When the etch step (*Si)SnF3 + HF(g) → *SiH + SnF4(g) (HF breaking the last Sn-Si back bond; once the site has reacted with 2 F2; Sn in place of the reacting Si atom) on Si(100)-2×1 with the dangling bond of every dimer atom saturated by one F (supercell cross-section 1.18 nm²) is calculated with HSE06-D3(BJ)//r²SCAN+rVV10 (remark: r2SCAN+rVV10 missed its lab check on barriers), the E_act (adsorbed reactants → TS) is 2.06 eV and the ETS (relative to separated reactants) is 1.72 eV.

When AlMe2(OiPr) adsorbed on bare Mo(110) (molecularly adsorbed at 0.89 per nm²) is calculated with r²SCAN+rVV10 (remark: this method missed its lab check; counts from the monomer, though the vapour can be largely dimers; at best metastable, as a reacted form is lower in r2SCAN+rVV10), the binding energy to the surface (negative if bound) is -2.84 eV.

We ran DFT (r2SCAN) on a C dopant on a Si site paired with an Al dopant on a Si site in quartz (silica) (space group No. 154) (charge -1, C1 symmetry, local vibrational mode: the 2nd highest of 5, in a phonon gap) (remark: its lab check passed, but had no case like this) and found that its ¹²C→¹³C isotope shift of the harmonic frequency for the defect's C atom is -4.3 cm⁻¹ and its Δω_harm (¹⁶O → ¹⁸O at an O site 1.43 Å from the defect C) is -9.5 cm⁻¹.

We ran a collision-limit estimate on ωB97M-V//PBE0-D3(BJ) on the gas-phase reaction WOF4(NMe3) → WOF4 + NMe3 (remark: not checked against measurements) and found that its log10 of the upper-bound first-order rate constant (s⁻¹) in the high-pressure limit at 200 °C is 5.8, its log10 of the upper-bound first-order rate constant (s⁻¹) in the high-pressure limit at 300 °C is 7.9 and its log10 of the upper-bound first-order rate constant (s⁻¹) in the high-pressure limit at 400 °C is 9.4.

We ran r²SCAN+rVV10 on one Zn adatom on free-standing monolayer h-BN with a Stone-Wales defect (transition-state structure for through-plane migration across the sheet) (remark: the atom heals the defect) and found that its E_def(sheet) is 3.99 eV.

When one absorbed water molecule (undissociated or split into a hydroxyl pair) in an amorphous oxide with cation ratio In:Ga:Zn = 1:3:6 (at a site beside a void where it rests at charge 0 as two hydroxyls, with O bonded to Zn at 1.95 Å, Zn at 1.99 Å, Ga at 2.29 Å, and O bonded to Zn at 1.95 Å, Zn at 2.02 Å) is calculated with HISS (remark: a learned potential made the glass; not checked against measurements, and a related check on crystals missed; one site in one model), the reaction energy for dissociation of the molecule into two hydroxyls is -0.03 eV.

When monoclinic β-Ga2O3 (C2/m) with 4.17% of the Ga atoms replaced by Zr (1.6×10²¹ cm⁻³) (ordered neutral dopants, site CN = 6 (O neighbors), undoped-host lattice (r2SCAN), site sym. m, w/o SOC) is calculated with DFT (r2SCAN) (remark: the same calculation in HSE06 missed its lab check), the computed doping-induced band gap change between the host-like band edges is 0.132 eV.

When O-vacancy defect near the interface of an amorphous HfO2 film on amorphous Al2O3 (0.5 Å from interface 2 in a-Al2O3, coordinated by 2 Al and 1 Hf) is calculated with DFT (r2SCAN) (remark: one site in one model; a metastable level in HSE06; the glass itself may hold the carrier; the same calculation in HSE06 missed its lab check), the Et − Ev (0/-1), a-HfO2 is 4.18 eV and the Et − Ev (-1/-2), a-HfO2 is 4.09 eV.